Computed values

formula	symmetry	case	method	remark	result	experiment
FrRb2TaTe4 (francium rubidium tantalum telluride)	P-42c	P222 ordered phase, 33% dissimilar pairs	optPBE-vdW	doubtful: it includes the strain energy of another functional's geometry	energy relative to the I-42m order 4.633 meV/atom	-
MoAu3Te4	P-43m	-	MACE-MPA-0 (machine-learned potential)	-	shear modulus (Hill average) 7.72 GPa; Young's modulus (Hill average) 20.60 GPa; elastic constant C11 28.04 GPa; elastic constant C12 16.87 GPa; elastic constant C44 9.60 GPa; Poisson's ratio (Hill average) 0.333	-
HfCr6P4	P-6m2	-	PBEsol	-	lowest optical phonon at the zone centre (negative if imaginary) 90.93 cm⁻¹	-
Fe5RhPt2	I4/mmm	+2% biaxial strain in the (001) plane	PBEsol	-	volume 12.9 Å³ per atom	-
U2PtC2 (uranium platinum carbide)	I4/mmm	-	LDA	-	calculated band gap 0.00 eV	band gap = 0 eV (tetragonal, a metal, no gap)
CoPdAu2In	P3m1	-	HISS	-	density of states within about 0.4 eV of the Fermi level 0.321 states/eV per atom; largest spin moment on one atom 2.058 μB	-
HfZr5GaSb2 (hafnium zirconium gallium antimonide)	Amm2	-	HISS+SOC	-	density of states within about 0.2 eV of the Fermi level 0.269 states/eV per atom	-
MnSe (manganese selenide)	P63/mmc	-	r2SCAN+SOC	not the ground state	net moment 2.23 μB per atom	-
Al5In3PAs7	Pm	-	HSE06	-	calculated band gap 1.92 eV	-
NiKO6I	P312	-	PBEsol	doubtful: two programs disagree under PBEsol	reflectance at 589 nm 23.82 %; extinction coefficient at 589 nm 0.894; refractive index at 193 nm 1.258	-
Ti-Ta-Co-Al compound TiTaCo2Al4	Pmm2	ε_biax = -0.75% in the (010) plane	r2SCAN	-	lattice constant a 2.866 Å; lattice constant b 4.342 Å; lattice constant c 8.901 Å; density 6.816 g/cm³; mean distance to the nearest neighbour 2.491 Å; shortest distance from Al to its first shell of neighbours 2.406 Å	-
Hf4C3O	Cmmm	-	MACE-MPA-0 (machine-learned potential)	-	energy of formation -1.50 eV per atom	-
Sc2S2Se	Immm	+1.5% shear deformation between [001] and [100]	SCAN+rVV10	-	energy relative to the unstrained cell 0.712 meV/atom; shear stress 0.573 GPa	-
C8H10N14O4	P-1	ε_biax = +1% in the (001) plane	vdW-DF	-	calculated band gap 2.12 eV	-
HfSn2S6	-	sheet	r2SCAN	-	calculated smallest direct gap 1.879 eV	-
PtCo3Ni	R3m	-	r2SCAN	-	density of states within about 0.2 eV of the Fermi level 0.949 states/eV per atom; spin polarisation near the Fermi level -71.21 %; largest spin moment on one atom 1.958 μB	-
Na2ScTiO4	P2/m	-	SevenNet-0 (machine-learned potential)	-	energy of formation -2.65 eV per atom	-
HfNbSnS6 (hafnium niobium tin sulfide)	Cm	-	TM	doubtful: it includes the strain energy of another functional's geometry	energy of formation -1.07 eV per atom	-
RbInS2	R-3m	on the lattice of RbRhS2	PBEsol	-	bulk modulus 113 GPa	-
RbUF6	R-3	-	r2SCAN	doubtful; without LO-TO splitting	top optical phonon 595 cm⁻¹	-
Pb6SSe4Te	P3m1	ε_biax = -1.2% in the (0001) plane	PBEsol	doubtful: the gap is so narrow that the bands may be crossed or inverted	calculated smallest direct gap 0.223 eV	-
ZrPt2S6	C2/m	-1.5% uniaxial strain along [010]	HSE06+D3	-	lattice constant a 13.40 Å; lattice constant b 3.513 Å; lattice constant c 8.043 Å; density 6.154 g/cm³; mean distance to the nearest neighbour 2.396 Å; shortest distance from S to its first shell of neighbours 2.346 Å	-
RbBrI6	R-3m	-	DD-RSH-CAM	-	calculated band gap 2.18 eV	-
Ta-Mo compound TaMo3	Immm	under uniaxial strain of +2% in the [001] direction	EAM (force field)	-	volume 16.2 Å³ per atom	-